Relaxed structures from a DFT study of these cases:
- an O vacancy with added H near the interface of amorphous HfO2 on amorphous SiO2
- an O vacancy near the interface of amorphous HfO2 on amorphous SiO2

They can include metastable forms and reference structures, such as a clean host or a free molecule. Learned potentials proposed many of the starting structures, and made any amorphous part.

A periodic cell (HHf40O149Si35, charge +1), relaxed in r2SCAN:
225
Lattice="11 0 0 0 11 0 0 0 24.3671" pbc="T T T"
Hf 7.996 7.345 0.108
Si 7.91 2.299 0.209
O 6.96 3.64 0.202
Hf 3.225 10.749 0.189
O 1.125 3.239 0.521
O 0.615 8.684 0.466
Hf 4.284 7.627 0.805
O 6.952 1.175 0.955
O 9.266 2.733 1.024
Hf 10.58 4.619 1.093
O 8.711 5.709 1.247
O 6.2 8.054 1.242
O 1.55 0.22 1.261
Hf 10.747 10.319 1.334
O 8.947 8.626 1.466
Hf 7.222 10.021 1.53
O 3.936 0.844 1.814
O 3.359 9.244 1.866
O 8.993 0.106 2.018
Hf 2.187 2.089 2.005
O 0.544 5.939 2.274
O 4.141 3.312 2.397
O 3.395 6.701 2.374
Hf 5.616 1.894 2.636
O 0.176 1.505 2.912
O 7.35 2.914 2.919
Hf 7.81 4.892 2.894
O 5.771 10.756 2.937
O 0.185 9.088 2.987
Hf 9.236 1.868 3.091
O 9.758 4.13 3.143
Hf 1.646 7.621 3.198
O 1.556 3.55 3.29
O 5.901 5.475 3.331
O 7.578 9.244 3.416
Hf 3.946 5.029 3.491
Hf 9.336 8.302 3.549
Hf 3.691 10.433 3.487
O 2.558 1.037 3.871
O 8.225 6.61 3.973
Hf 0.316 5.011 4.284
O 8.234 0.612 4.448
O 2.193 5.981 4.486
O 10.928 7.107 4.546
O 2.792 8.73 4.465
O 5.443 1.641 4.633
Hf 1.092 2.04 4.893
Hf 6.649 10.234 4.906
O 9.955 2.402 5.151
O 3.896 3.861 5.182
O 7.431 4.394 5.216
Hf 6.627 6.304 5.344
O 4.626 10.233 5.274
O 4.535 6.301 5.432
O 6.167 8.271 5.409
O 0.259 0.2 5.486
O 9.264 8.969 5.501
O 1.298 3.906 5.708
O 10.036 5.211 5.925
Hf 4.204 8.337 6.088
Hf 9.26 0.355 6.163
Hf 4.465 2.226 6.265
Hf 8.826 3.654 6.363
Hf 2.812 5.206 6.412
O 2.37 1.484 6.52
Hf 10.013 7.275 6.451
O 7.383 10.631 6.777
O 8.001 6.678 6.865
O 0.452 8.587 7.08
Hf 1.239 10.601 7.107
O 8.388 1.861 7.188
O 2.822 9.413 7.338
O 1.034 5.956 7.423
O 5.904 2.896 7.526
O 3.375 6.888 7.542
O 4.759 0.672 7.702
O 3.419 3.782 7.769
O 0.357 3.022 7.923
O 5.104 8.777 7.921
O 10.415 10.972 7.933
O 5.819 5.706 8.198
Hf 6.782 1.034 8.29
O 8.933 4.292 8.327
Hf 1.702 7.718 8.432
Hf 2.151 2.372 8.607
Hf 10.951 4.717 8.778
Hf 7.764 6.035 8.834
O 9.792 6.775 8.803
O 2.126 0.355 8.873
Hf 4.046 10.268 8.959
Hf 4.897 7.285 9.28
Hf 5.199 3.941 9.37
O 6.181 10.457 9.54
O 8.585 1.04 9.661
O 3.158 8.388 9.732
O 0.48 9.05 9.733
O 6.921 7.593 9.754
O 3.733 2.455 9.903
O 1.072 6.336 9.944
Hf 10.224 10.805 9.915
O 6.33 2.226 9.955
O 7.086 4.597 10.141
O 3.961 5.664 10.125
Hf 8.245 2.915 10.462
O 10.149 3.896 10.642
Hf 10.442 7.565 10.612
O 9.113 9.222 10.638
Hf 7.087 9.354 10.91
O 0.091 1.078 11.085
O 4.101 10.844 11.191
O 5.099 8.484 11.251
Hf 0.686 2.943 11.427
Hf 2.537 6.061 11.532
O 8.917 6.529 11.53
O 4.914 3.82 11.631
Hf 4.247 1.883 11.761
O 1.877 4.402 12.062
H 5.609 4.136 12.218
Si 4.24 9.532 12.181
O 7.429 10.832 12.176
O 8.063 2.422 12.321
O 0.721 7.13 12.268
O 2.407 1.788 12.571
O 2.779 9.278 12.839
O 7.308 8.085 12.875
Si 7.239 1.195 13.016
Si 8.41 6.853 13.014
O 5.664 1.568 13.062
O 3.529 6.551 13.216
O 5.258 9.689 13.465
Si 0.253 7.062 13.835
O 7.739 5.657 13.87
O 9.672 7.415 13.871
Si 1.69 1.529 14.013
O 0.555 2.741 13.993
Si 6.348 8.681 14.117
O 1.176 10.988 14.088
Si 1.97 9.554 14.237
O 0.491 5.54 14.387
O 7.797 0.987 14.524
Si 4.341 6.34 14.577
O 1.008 8.292 14.564
O 4.843 4.779 14.699
O 5.609 7.378 14.702
O 9.428 3.902 14.76
Si 0.025 4.05 14.883
O 7.382 9.427 15.106
O 2.734 1.849 15.162
Si 8.211 4.86 15.216
O 2.996 9.693 15.46
Si 7.955 10.867 15.654
O 7.012 4 15.854
Si 5.409 4.005 16.027
O 3.502 6.606 15.956
O 9.494 10.887 16.183
O 4.923 2.483 16.264
O 8.778 5.876 16.347
O 0.496 3.888 16.405
Si 3.449 1.932 16.609
O 7.118 0.211 16.988
O 5.058 9.68 17.032
Si 3.482 9.956 16.97
O 0.51 1.32 17.084
O 3.367 0.517 17.34
O 4.824 4.788 17.324
Si 4.116 6.241 17.421
Si 10.127 0.563 17.518
Si 0.985 2.828 17.533
O 2.592 2.924 17.562
O 5.316 7.229 17.814
Si 6.271 10.231 17.932
Si 8.93 5.783 17.961
O 2.671 9.058 18.019
O 9.227 1.718 18.238
O 8.975 4.255 18.438
O 10.221 6.625 18.429
O 7.109 8.936 18.448
O 2.982 6.465 18.548
O 10.341 10.424 18.64
O 7.642 6.373 18.687
Si 6.519 7.478 18.84
O 0.303 3.166 18.955
Si 9.688 3.003 19.127
O 5.842 0.068 19.247
Si 2.597 7.928 19.176
O 1.109 7.865 19.724
Si 10.626 7.274 19.855
Si 9.738 10.135 20.122
O 9.688 8.53 20.286
O 8.258 10.737 20.324
O 6.001 7.349 20.361
O 3.598 8.356 20.39
Si 6.782 0.344 20.534
O 9.328 2.838 20.69
O 6.878 1.932 20.796
O 10.494 6.133 21.01
O 10.695 10.876 21.195
Si 4.678 7.512 21.266
Si 8.014 2.736 21.624
O 3.941 6.128 21.649
O 6.085 10.645 21.807
O 7.508 4.212 22.033
O 0.84 1.861 22.549
O 0.959 7.512 22.54
Si 0.271 0.329 22.624
Si 10.626 6.531 22.587
O 5.245 8.287 22.599
O 2.45 4.079 22.711
O 5.027 4.108 22.894
Si 3.734 5.083 22.888
O 1.58 10.29 22.906
O 8.277 1.94 23.028
Si 6.042 9.647 23.048
O 9.332 7.343 23.068
Si 6.524 4.562 23.282
Si 1.844 2.771 23.453
Si 1.46 8.693 23.486
O 10.805 5.303 23.627
O 6.635 6.096 23.688
O 3.042 8.666 23.845
O 7.461 9.349 23.772
O 10.313 0.052 23.866
O 2.977 1.764 24.046
O 3.71 5.961 24.232
O 5.19 10.278 24.283

A periodic cell (HHf40O149Si35, net moment 1 μB), relaxed in r2SCAN:
225
Lattice="11 0 0 0 11 0 0 0 24.3671" pbc="T T T"
O 6.945 3.683 0.126
Hf 8.015 7.339 0.141
Si 7.894 2.357 0.207
Hf 3.277 10.805 0.156
O 1.172 3.231 0.536
O 0.678 8.769 0.498
Hf 4.302 7.66 0.839
O 6.936 1.248 0.965
O 9.253 2.788 1.023
Hf 10.588 4.619 1.134
O 1.62 0.275 1.188
O 6.227 8.022 1.219
O 8.722 5.794 1.418
O 8.983 8.693 1.406
Hf 10.783 10.443 1.365
Hf 7.224 10.068 1.488
O 3.958 0.909 1.812
O 3.357 9.267 1.875
O 8.961 0.149 1.97
Hf 2.184 2.091 2.045
O 0.658 5.889 2.252
O 3.482 6.733 2.427
O 4.172 3.397 2.486
Hf 5.638 1.969 2.675
O 0.144 1.378 2.795
O 5.791 10.786 2.917
O 7.369 3.018 2.962
O 0.214 9.156 2.958
Hf 9.239 1.897 3.078
O 9.835 4.129 3.181
Hf 7.917 4.984 3.17
Hf 1.679 7.674 3.178
O 7.552 9.194 3.333
O 1.494 3.449 3.367
Hf 9.347 8.319 3.424
Hf 3.719 10.463 3.471
Hf 4.072 5.12 3.616
O 6.019 5.539 3.576
O 2.53 1.013 3.876
Hf 0.434 5.015 4.294
O 8.388 6.682 4.252
O 8.19 0.632 4.369
O 10.993 7.149 4.402
O 2.254 6 4.53
O 2.777 8.771 4.472
O 5.386 1.67 4.625
Hf 6.667 10.175 4.855
Hf 1.173 2.024 5.004
O 10.047 2.358 5.112
O 4.668 10.216 5.219
O 3.963 3.89 5.266
O 9.331 9.113 5.326
O 7.674 4.457 5.398
O 6.19 8.218 5.421
O 4.538 6.321 5.513
O 0.301 0.21 5.597
Hf 6.638 6.262 5.711
O 1.384 3.918 5.763
O 10.219 5.321 5.959
Hf 9.244 0.344 6.07
Hf 4.2 8.389 6.096
Hf 9.995 7.369 6.23
Hf 4.484 2.206 6.328
Hf 9.133 3.645 6.497
Hf 2.878 5.205 6.516
O 2.46 1.551 6.593
O 7.363 10.666 6.706
O 8.185 6.891 7.006
O 8.454 1.863 7.145
O 0.549 8.312 7.082
Hf 0.961 10.352 7.221
O 4.97 0.587 7.531
O 3.428 7.006 7.533
O 2.808 9.623 7.474
O 5.996 2.896 7.557
O 1.276 5.78 7.718
O 5.2 8.868 7.811
O 9.951 10.45 7.802
O 0.16 3.108 7.851
O 3.515 3.735 7.887
O 6.055 5.818 7.91
Hf 6.865 1.017 8.227
O 8.951 4.343 8.378
Hf 1.944 2.367 8.598
Hf 1.817 7.66 8.605
O 0.996 0.555 8.814
Hf 7.937 6.089 8.89
Hf 0.015 4.744 8.972
Hf 4.157 10.398 8.978
O 9.941 6.648 9.121
Hf 5.272 4.005 9.2
Hf 5.08 7.47 9.216
O 3.494 1.321 9.503
O 6.236 10.459 9.573
O 8.528 1.147 9.652
O 7.061 7.663 9.75
O 3.362 8.507 9.709
O 0.558 9.037 9.697
O 4.246 5.783 9.85
Hf 10.246 10.851 9.825
O 6.064 2.254 10.074
O 7.044 4.631 10.101
O 1.333 6.374 10.186
Hf 8.185 2.941 10.568
O 10.07 3.778 10.715
O 9.214 9.273 10.737
Hf 10.559 7.625 10.8
O 3.911 3.692 10.944
Hf 7.183 9.374 10.985
O 10.742 0.997 11.337
Hf 2.894 5.473 11.307
O 5.249 8.386 11.327
O 4.112 10.671 11.266
Hf 4.239 1.756 11.413
Hf 0.661 2.716 11.403
O 8.986 6.574 11.68
Si 4.29 9.38 12.224
O 7.351 10.878 12.226
O 1.536 4.38 12.325
O 7.933 2.455 12.412
O 2.389 1.736 12.473
O 0.623 7.182 12.45
O 5.499 1.649 12.92
O 2.851 9.033 12.904
Si 7.058 1.236 13.049
O 3.64 6.203 13.031
O 7.4 8.12 12.981
H 1.239 4.862 13.124
Si 8.457 6.854 13.155
O 5.271 9.653 13.521
Si 1.766 1.435 13.951
O 7.744 5.634 13.954
Si 0.236 7.037 13.991
O 1.278 10.88 14.042
O 0.595 2.615 14.098
O 9.654 7.349 14.145
Si 6.345 8.64 14.166
Si 2.036 9.435 14.264
O 0.5 5.434 14.446
Si 4.393 6.169 14.457
O 7.494 0.984 14.6
O 5.585 7.288 14.608
O 9.41 3.793 14.729
O 4.931 4.64 14.679
O 1.063 8.217 14.738
Si 10.995 3.917 14.936
O 2.848 1.742 15.076
Si 8.242 4.785 15.25
O 7.303 9.396 15.228
O 3.085 9.651 15.459
Si 7.828 10.879 15.709
O 3.507 6.471 15.812
Si 5.449 3.92 16.047
O 7.058 3.953 15.952
O 9.398 10.971 16.151
O 4.973 2.398 16.296
O 8.911 5.741 16.377
O 0.391 3.816 16.482
Si 3.473 1.875 16.552
Si 3.456 9.936 16.988
O 7.08 0.178 17.108
O 0.505 1.24 17.094
O 5.013 9.639 17.17
O 3.336 0.497 17.345
O 4.792 4.72 17.298
Si 4.111 6.189 17.306
Si 10.079 0.549 17.51
Si 0.991 2.743 17.541
O 2.588 2.895 17.451
O 5.34 7.158 17.674
Si 8.988 5.738 17.993
O 2.552 9.053 17.972
Si 6.237 10.188 18.043
O 9.246 1.729 18.27
O 2.978 6.471 18.425
O 10.231 6.642 18.472
O 7.059 8.876 18.532
O 9.069 4.256 18.584
O 7.64 6.319 18.599
O 10.253 10.384 18.614
Si 6.485 7.381 18.781
O 0.386 3.064 19.002
Si 2.592 7.907 19.11
Si 9.769 2.964 19.196
O 5.82 0.032 19.354
O 1.155 7.799 19.768
Si 10.653 7.263 19.904
Si 9.739 10.134 20.14
O 5.935 7.142 20.278
O 3.656 8.373 20.253
O 9.743 8.534 20.34
O 8.249 10.696 20.383
Si 6.802 0.372 20.591
O 6.954 1.966 20.751
O 9.43 2.782 20.758
O 10.515 6.13 21.061
Si 4.666 7.516 21.197
O 10.72 10.917 21.164
Si 8.072 2.741 21.632
O 3.829 6.221 21.666
O 6.107 10.799 21.924
O 7.567 4.229 21.984
O 5.287 8.363 22.449
O 0.875 1.887 22.542
Si 0.305 0.352 22.606
Si 10.646 6.545 22.637
O 0.987 7.513 22.602
O 2.459 4.127 22.74
O 5.052 4.201 22.775
Si 3.737 5.141 22.887
O 1.611 10.306 22.869
O 8.281 1.948 23.04
Si 6.069 9.663 23.044
O 9.363 7.371 23.103
Si 6.553 4.606 23.204
Si 1.887 2.786 23.453
Si 1.496 8.728 23.508
O 6.699 6.138 23.597
O 10.783 5.305 23.669
O 3.091 8.7 23.829
O 7.484 9.34 23.752
O 10.354 0.086 23.852
O 3.063 1.776 23.945
O 3.776 5.988 24.25
O 5.24 10.226 24.338

A periodic cell (HHf40O149Si35, net moment 1 μB), relaxed in r2SCAN:
225
Lattice="11 0 0 0 11 0 0 0 24.3671" pbc="T T T"
O 6.953 3.669 0.13
Hf 8.01 7.339 0.139
Si 7.903 2.343 0.207
Hf 3.263 10.788 0.186
O 1.155 3.236 0.548
O 0.668 8.746 0.495
Hf 4.293 7.643 0.856
O 6.946 1.233 0.969
O 9.257 2.776 1.032
Hf 10.577 4.624 1.141
O 1.597 0.263 1.228
O 6.217 8.023 1.229
O 8.706 5.771 1.393
O 8.976 8.675 1.429
Hf 10.775 10.4 1.361
Hf 7.226 10.062 1.505
O 3.947 0.894 1.833
O 3.358 9.265 1.885
O 8.975 0.139 1.98
Hf 2.182 2.098 2.054
O 0.617 5.91 2.278
O 3.453 6.721 2.438
O 4.155 3.376 2.484
Hf 5.629 1.955 2.687
O 0.155 1.414 2.865
O 5.783 10.781 2.931
O 7.359 2.999 2.966
O 0.204 9.132 2.971
Hf 9.233 1.895 3.083
Hf 7.885 4.973 3.136
O 9.813 4.131 3.186
Hf 1.664 7.661 3.209
O 1.5 3.482 3.361
O 7.554 9.202 3.355
Hf 9.334 8.303 3.466
Hf 3.704 10.462 3.488
Hf 4.035 5.095 3.619
O 5.982 5.51 3.556
O 2.539 1.03 3.905
O 8.341 6.66 4.205
Hf 0.396 5.016 4.311
O 8.182 0.624 4.375
O 2.228 5.996 4.545
O 10.979 7.149 4.465
O 2.774 8.769 4.485
O 5.375 1.673 4.641
Hf 6.651 10.176 4.872
Hf 1.13 2.023 4.987
O 10.01 2.368 5.125
O 4.652 10.224 5.237
O 3.917 3.873 5.27
O 7.633 4.447 5.391
O 6.167 8.218 5.415
O 9.315 9.082 5.371
O 4.522 6.308 5.514
O 0.266 0.208 5.593
Hf 6.624 6.257 5.689
O 1.353 3.904 5.764
O 10.174 5.313 5.976
Hf 9.223 0.338 6.073
Hf 4.198 8.388 6.109
Hf 4.442 2.191 6.335
Hf 10.032 7.377 6.313
Hf 9.084 3.652 6.496
Hf 2.848 5.215 6.512
O 2.373 1.48 6.643
O 7.356 10.662 6.718
O 8.162 6.889 6.981
O 0.572 8.426 7.082
O 8.437 1.86 7.157
Hf 1.024 10.478 7.243
O 4.966 0.586 7.534
O 5.946 2.909 7.533
O 3.404 7.014 7.528
O 2.815 9.655 7.494
O 1.21 5.847 7.643
O 5.19 8.858 7.833
O 9.963 10.458 7.815
O 0.152 3.121 7.86
O 3.468 3.736 7.885
O 6.026 5.825 7.917
Hf 6.843 1.05 8.234
O 8.91 4.337 8.398
Hf 1.933 2.411 8.647
Hf 1.801 7.701 8.586
O 0.936 0.609 8.924
Hf 10.994 4.773 8.935
Hf 7.911 6.114 8.874
O 9.92 6.705 9.034
Hf 4.18 10.395 9.001
Hf 5.236 4.045 9.206
Hf 5.041 7.45 9.243
O 3.491 1.319 9.504
O 6.259 10.48 9.576
O 8.569 1.169 9.664
O 7.042 7.678 9.743
O 3.338 8.524 9.713
O 0.542 9.062 9.712
O 4.165 5.786 9.844
Hf 10.2 10.817 9.768
O 6.1 2.274 10.027
O 7.003 4.678 10.113
O 1.275 6.374 10.128
Hf 8.153 2.99 10.531
O 10.055 3.779 10.697
O 9.2 9.274 10.719
Hf 10.569 7.608 10.779
O 3.945 3.703 10.939
Hf 7.169 9.368 10.987
O 5.24 8.381 11.312
O 4.148 10.674 11.257
Hf 4.214 1.773 11.416
Hf 0.682 2.864 11.444
Hf 2.805 5.488 11.39
O 10.69 0.939 11.532
O 8.988 6.561 11.622
Si 4.299 9.384 12.22
O 7.426 10.881 12.225
H 10.08 0.767 12.262
O 1.543 4.363 12.271
O 7.981 2.442 12.379
O 0.684 7.186 12.399
O 2.405 1.707 12.462
O 5.528 1.651 12.884
O 2.86 9.069 12.896
Si 7.082 1.241 13.028
O 3.678 6.254 13.041
O 7.414 8.112 12.953
Si 8.483 6.847 13.112
O 5.307 9.648 13.498
Si 1.782 1.444 13.944
O 7.772 5.637 13.921
Si 0.289 7.017 13.945
O 0.599 2.605 14.046
O 1.275 10.893 14.044
O 9.698 7.362 14.054
Si 6.377 8.635 14.155
Si 2.043 9.448 14.259
O 0.534 5.492 14.493
Si 4.42 6.183 14.463
O 7.524 0.997 14.581
O 5.625 7.294 14.624
O 9.471 3.832 14.685
O 4.955 4.651 14.669
O 1.073 8.228 14.701
Si 0.069 3.969 14.867
O 2.855 1.757 15.075
Si 8.283 4.79 15.217
O 7.341 9.406 15.2
O 3.095 9.66 15.452
Si 7.851 10.889 15.694
O 3.547 6.482 15.825
O 7.097 3.934 15.899
Si 5.489 3.921 16.024
O 9.419 10.98 16.139
O 4.997 2.402 16.276
O 0.445 3.796 16.42
O 8.9 5.761 16.362
Si 3.497 1.881 16.548
Si 3.479 9.934 16.981
O 7.095 0.181 17.088
O 0.531 1.237 17.093
O 5.038 9.633 17.156
O 3.369 0.496 17.333
O 4.851 4.722 17.288
Si 4.153 6.184 17.312
Si 10.105 0.55 17.503
Si 1.014 2.751 17.511
O 2.616 2.891 17.459
O 5.373 7.16 17.694
Si 9.001 5.739 17.976
O 2.585 9.045 17.971
Si 6.258 10.189 18.031
O 9.263 1.719 18.267
O 3.017 6.457 18.432
O 9.063 4.247 18.543
O 10.26 6.619 18.461
O 7.085 8.885 18.53
O 7.678 6.335 18.625
O 10.275 10.381 18.605
Si 6.516 7.39 18.797
O 0.392 3.09 18.965
Si 2.618 7.894 19.107
Si 9.779 2.971 19.173
O 5.845 0.036 19.342
O 1.177 7.779 19.758
Si 10.672 7.249 19.891
Si 9.762 10.126 20.13
O 5.962 7.159 20.295
O 3.669 8.363 20.262
O 9.766 8.525 20.323
O 8.274 10.692 20.38
Si 6.824 0.364 20.584
O 9.442 2.798 20.741
O 6.974 1.958 20.753
O 10.519 6.125 21.057
Si 4.682 7.513 21.207
O 10.741 10.902 21.165
Si 8.091 2.741 21.627
O 3.851 6.212 21.677
O 6.126 10.784 21.913
O 7.576 4.224 21.988
O 5.287 8.361 22.467
Si 0.31 0.342 22.611
O 0.877 1.878 22.555
Si 10.643 6.544 22.632
O 0.984 7.513 22.592
O 2.466 4.115 22.752
O 5.059 4.184 22.783
Si 3.747 5.129 22.894
O 1.62 10.3 22.89
O 8.304 1.95 23.039
O 9.358 7.369 23.101
Si 6.066 9.668 23.051
Si 6.56 4.595 23.208
Si 1.879 2.784 23.471
Si 1.497 8.715 23.51
O 6.697 6.127 23.605
O 10.786 5.311 23.675
O 3.087 8.682 23.847
O 7.477 9.343 23.771
O 10.354 0.065 23.852
O 3.039 1.776 23.999
O 3.781 5.971 24.262
O 5.228 10.245 24.329

A periodic cell (HHf40O149Si35, net moment 1 μB), relaxed in r2SCAN:
225
Lattice="11 0 0 0 11 0 0 0 24.3671" pbc="T T T"
O 6.943 3.683 0.105
Hf 8.017 7.341 0.129
Si 7.892 2.358 0.195
Hf 3.28 10.799 0.166
O 1.162 3.234 0.535
O 0.696 8.762 0.508
Hf 4.304 7.648 0.841
O 6.938 1.252 0.963
O 9.247 2.791 1.02
Hf 10.58 4.618 1.129
O 1.619 0.27 1.201
O 6.227 8.02 1.207
O 8.712 5.795 1.413
O 8.991 8.69 1.399
Hf 10.784 10.435 1.358
Hf 7.224 10.072 1.477
O 3.957 0.905 1.822
O 3.368 9.268 1.871
O 8.962 0.146 1.959
Hf 2.185 2.094 2.04
O 0.641 5.893 2.252
O 3.472 6.729 2.428
O 4.163 3.392 2.487
Hf 5.632 1.964 2.686
O 0.139 1.384 2.804
O 5.791 10.786 2.917
O 7.359 3.02 2.963
O 0.206 9.156 2.96
Hf 9.229 1.896 3.065
O 9.823 4.128 3.179
Hf 7.906 4.985 3.162
Hf 1.67 7.675 3.177
O 7.544 9.177 3.314
O 1.488 3.454 3.36
Hf 9.341 8.311 3.416
Hf 3.71 10.462 3.473
Hf 4.057 5.113 3.614
O 6.005 5.533 3.577
O 2.525 1.017 3.881
O 8.379 6.676 4.246
Hf 0.418 5.017 4.288
O 8.175 0.624 4.351
O 10.985 7.153 4.408
O 2.241 5.998 4.526
O 2.766 8.769 4.468
O 5.36 1.674 4.635
Hf 6.664 10.15 4.837
Hf 1.151 2.02 4.991
O 10.028 2.347 5.106
O 4.668 10.197 5.208
O 3.941 3.888 5.27
O 9.306 9.111 5.322
O 7.655 4.451 5.401
O 6.182 8.203 5.415
O 4.523 6.314 5.515
O 0.286 0.201 5.595
Hf 6.621 6.249 5.708
O 1.362 3.912 5.756
O 10.195 5.321 5.946
Hf 9.233 0.345 6.049
Hf 4.196 8.38 6.1
Hf 9.979 7.372 6.23
Hf 4.443 2.198 6.337
Hf 9.122 3.641 6.492
Hf 2.859 5.209 6.504
O 2.417 1.535 6.608
O 7.357 10.645 6.69
O 8.164 6.879 7.001
O 8.408 1.865 7.109
O 0.509 8.353 7.089
Hf 0.953 10.39 7.242
O 4.94 0.548 7.486
O 3.394 7 7.525
O 2.785 9.619 7.473
O 5.929 2.875 7.594
O 1.224 5.813 7.67
O 0.132 3.119 7.841
O 5.18 8.836 7.821
O 9.936 10.506 7.814
O 3.459 3.749 7.899
O 6.019 5.809 7.928
Hf 6.828 0.989 8.169
O 8.957 4.343 8.376
Hf 1.923 2.38 8.62
Hf 1.804 7.686 8.591
O 0.979 0.584 8.858
Hf 0.007 4.792 8.908
Hf 7.905 6.071 8.882
Hf 4.148 10.387 8.976
O 9.896 6.668 9.135
Hf 5.21 4.032 9.242
Hf 5.047 7.448 9.255
O 3.514 1.326 9.47
O 6.214 10.453 9.548
O 8.431 1.105 9.601
O 3.338 8.518 9.708
O 0.545 9.079 9.693
O 7.051 7.638 9.779
Hf 10.204 10.898 9.822
O 4.184 5.787 9.877
O 6.04 2.26 10.136
O 7.03 4.601 10.095
O 1.288 6.399 10.147
Hf 8.051 2.835 10.589
Hf 10.575 7.661 10.793
O 9.205 9.295 10.75
O 9.923 4.023 10.876
O 3.878 3.701 10.96
Hf 7.166 9.383 10.968
O 10.503 1.252 11.219
O 5.238 8.394 11.317
O 4.106 10.672 11.252
Hf 4.19 1.761 11.409
Hf 0.73 2.8 11.429
H 9.698 4.823 11.411
Hf 2.788 5.495 11.427
O 9.051 6.481 11.71
O 1.44 4.437 12.24
Si 4.29 9.39 12.225
O 7.309 10.891 12.212
O 7.838 2.462 12.449
O 0.66 7.246 12.428
O 2.338 1.713 12.456
O 5.423 1.617 12.944
O 7.421 8.106 12.945
O 2.852 9.068 12.903
Si 6.983 1.217 13.077
O 3.659 6.244 13.076
Si 8.491 6.853 13.168
O 5.291 9.638 13.511
Si 1.754 1.446 13.963
O 7.761 5.653 13.97
Si 0.284 7.045 13.977
O 0.613 2.635 14.089
O 9.693 7.387 14.113
Si 6.373 8.626 14.148
O 1.266 10.891 14.052
Si 2.044 9.455 14.271
O 0.531 5.516 14.515
Si 4.422 6.175 14.486
O 7.455 0.964 14.611
O 5.626 7.285 14.619
O 9.471 3.853 14.695
O 4.961 4.645 14.689
O 1.084 8.239 14.738
Si 0.069 3.992 14.89
O 2.873 1.732 15.056
O 7.336 9.378 15.206
Si 8.28 4.792 15.252
O 3.109 9.669 15.453
Si 7.834 10.861 15.709
O 7.1 3.926 15.929
O 3.562 6.479 15.853
Si 5.49 3.907 16.042
O 9.404 10.978 16.137
O 5.003 2.386 16.275
O 0.428 3.823 16.45
O 8.895 5.763 16.395
Si 3.501 1.868 16.534
Si 3.474 9.929 16.988
O 7.087 0.143 17.109
O 0.522 1.242 17.068
O 5.023 9.595 17.198
O 3.376 0.492 17.337
O 4.84 4.693 17.308
Si 4.179 6.172 17.332
O 2.613 2.886 17.43
Si 10.1 0.552 17.492
Si 1.013 2.75 17.505
O 5.437 7.111 17.683
Si 9.033 5.739 18.004
O 2.558 9.047 17.966
Si 6.247 10.165 18.058
O 9.265 1.721 18.265
O 3.056 6.473 18.455
O 10.305 6.617 18.46
O 9.096 4.246 18.565
O 7.081 8.872 18.571
O 10.277 10.385 18.597
O 7.735 6.343 18.695
Si 6.539 7.366 18.821
O 0.412 3.059 18.974
Si 2.631 7.91 19.112
Si 9.798 2.958 19.182
O 5.838 0.03 19.358
O 1.202 7.779 19.786
Si 10.695 7.253 19.894
Si 9.768 10.129 20.122
O 3.692 8.398 20.25
O 5.949 7.121 20.302
O 9.782 8.528 20.314
O 8.278 10.69 20.381
Si 6.831 0.371 20.584
O 6.987 1.965 20.736
O 9.461 2.782 20.748
O 10.531 6.128 21.057
Si 4.678 7.525 21.203
O 10.749 10.907 21.154
Si 8.101 2.742 21.619
O 3.818 6.246 21.679
O 6.135 10.81 21.923
O 7.59 4.229 21.97
O 0.89 1.881 22.541
O 5.299 8.375 22.453
Si 0.321 0.345 22.599
Si 10.648 6.547 22.631
O 0.991 7.512 22.607
O 2.469 4.125 22.743
O 5.064 4.211 22.737
Si 3.746 5.143 22.881
O 1.628 10.302 22.879
O 8.297 1.951 23.033
Si 6.078 9.677 23.042
O 9.367 7.379 23.094
Si 6.565 4.607 23.178
Si 1.89 2.788 23.457
Si 1.508 8.721 23.513
O 6.711 6.138 23.577
O 10.777 5.308 23.668
O 10.366 0.075 23.842
O 3.103 8.69 23.832
O 7.49 9.348 23.756
O 3.059 1.783 23.976
O 3.797 5.969 24.257
O 5.248 10.246 24.332
